Ag2CaF9Rb3 (P-3m1, trigonal) | r2SCAN shifted to the HSE06 gap | refractive index at 589 nm (across c) 0.65 | refractive index at 589 nm (along c) 1.87
C10H12N2O6S2 (P2_1/c, monoclinic) | r2SCAN+rVV10 shifted to the HSE06 gap | refractive index at 589 nm (along b) 1.69 | refractive index at 589 nm (at 27° from a) 1.94 | refractive index at 589 nm (at 24° from c) 2.05
C10H18O2 (C2, monoclinic) | r2SCAN+rVV10 shifted to the HSE06 gap | refractive index at 589 nm (at 12° from a) 1.59 | refractive index at 589 nm (along b) 1.61 | refractive index at 589 nm (at 17° from c) 1.68
Li2B2S5 (Cmcm) | r2SCAN shifted to the HSE06 gap | refractive index at 589 nm (along a) 2.35 | refractive index at 589 nm (along b) 2.13 | refractive index at 589 nm (along c) 1.87
MnPO3F·2H2O (P-1) | r2SCAN+U+rVV10 shifted to the HSE06 gap | refractive index at 589 nm (at 21° from c) 1.55 | refractive index at 589 nm (at 32° from a) 1.59 | refractive index at 589 nm (at 23° from b) 1.60
Li3Y2ScSe6 (C2/m) | r2SCAN shifted to the HSE06 gap | refractive index at 589 nm (perpendicular to the ab plane) 2.57 | refractive index at 589 nm (along b) 2.74 | refractive index at 589 nm (along a) 2.74
Cl5Cs2FU (Cm, monoclinic) | r2SCAN+U shifted to the HSE06 gap | refractive index at 589 nm (perpendicular to the bc plane) 1.65 | refractive index at 589 nm (along b) 1.67 | refractive index at 589 nm (along c) 1.67
As2CaK3O8 (C2/m, monoclinic) | r2SCAN shifted to the HSE06 gap | refractive index at 589 nm (along b) 1.63 | refractive index at 589 nm (at 15° from c) 1.66 | refractive index at 589 nm (at 22° from a) 2.07
Cl8CrNa2Tl (P2/m, monoclinic) | r2SCAN+U+rVV10 shifted to the HSE06 gap | refractive index at 589 nm (at 37° from a) 1.90 | refractive index at 589 nm (along b) 2.02 | refractive index at 589 nm (at 40° from c) 2.04
AgInSSe (I2_12_12_1, orthorhombic) | r2SCAN+rVV10 shifted to the HSE06 gap | refractive index at 589 nm (along a) 2.80 | refractive index at 589 nm (along b) 2.85 | refractive index at 589 nm (along c) 2.71
F5SVZn (P-1, triclinic) | r2SCAN+U shifted to the HSE06 gap | refractive index at 589 nm (at 49° from b) 0.43 | refractive index at 589 nm (at 42° from a) 1.57 | refractive index at 589 nm (at 22° from c) 1.74
Hf2ON2 (P1) | r2SCAN shifted to the HSE06 gap | refractive index at 589 nm (at 23° from a) 2.55 | refractive index at 589 nm (at 66° from b) 2.56 | refractive index at 589 nm (at 23° from c) 2.58
F8GdLi2Nd (I-4, tetragonal) | r2SCAN shifted to the HSE06 gap | refractive index at 589 nm (across c) 1.47 | refractive index at 589 nm (along c) 1.49
CaHNa2Sb (P4/mmm, tetragonal) | r2SCAN shifted to the HSE06 gap | refractive index at 589 nm (across c) 3.73 | refractive index at 589 nm (along c) 2.74
AcBrCN2 (P2_1/m, monoclinic) | r2SCAN shifted to the HSE06 gap | refractive index at 589 nm (along b) 1.94 | refractive index at 589 nm (nearly perpendicular to the ab plane) 1.97 | refractive index at 589 nm (at 9° from a) 2.38
Bi3K3S8Sn (R-3m, rhombohedral) | r2SCAN+rVV10 shifted to the HSE06 gap | refractive index at 589 nm (across c) 2.95 | refractive index at 589 nm (along c) 2.57
CuFO3Sb (P-1, triclinic) | r2SCAN shifted to the HSE06 gap | refractive index at 589 nm (at 39° from a) 1.90 | refractive index at 589 nm (at 47° from b) 2.04 | refractive index at 589 nm (at 15° from c) 2.24
Sm(IO3)3 (P21/c) | r2SCAN shifted to the HSE06 gap | refractive index at 589 nm (along b) 1.95 | refractive index at 589 nm (at 39° from c) 2.00 | refractive index at 589 nm (at 49° from a) 2.05
O8Sn3Ti (Immm, orthorhombic) | r2SCAN shifted to the HSE06 gap | refractive index at 589 nm (along a) 2.18 | refractive index at 589 nm (along b) 2.07 | refractive index at 589 nm (along c) 2.04
CrF5K2 (C2/c, monoclinic) | r2SCAN+U shifted to the HSE06 gap | refractive index at 589 nm (along c) 1.45 | refractive index at 589 nm (perpendicular to the bc plane) 1.47 | refractive index at 589 nm (along b) 1.47
Ag2CdS2Se2Si (Fmm2, orthorhombic) | r2SCAN shifted to the HSE06 gap | refractive index at 589 nm (along a) 2.60 | refractive index at 589 nm (along b) 2.75 | refractive index at 589 nm (along c) 2.75
Cl8CsRb2Zr (P2/m, monoclinic) | r2SCAN+rVV10 shifted to the HSE06 gap | refractive index at 589 nm (along a) 1.38 | refractive index at 589 nm (along b) 1.76 | refractive index at 589 nm (perpendicular to the ab plane) 1.76
BiPSr2Zn (P2_1/m, monoclinic) | r2SCAN+rVV10 shifted to the HSE06 gap | refractive index at 589 nm (along b) 4.30 | refractive index at 589 nm (at 8° from c) 3.74 | refractive index at 589 nm (nearly perpendicular to the bc plane) 4.25
F4RbTi (Cmcm, orthorhombic) | r2SCAN+U shifted to the HSE06 gap | refractive index at 589 nm (along a) 1.46 | refractive index at 589 nm (along b) 1.50 | refractive index at 589 nm (along c) 1.46